Computed values

Q: What does HSE06 give for Cs2RbNiCl6 (Fm-3m)?
A: The calculated band gap is 0.57 eV.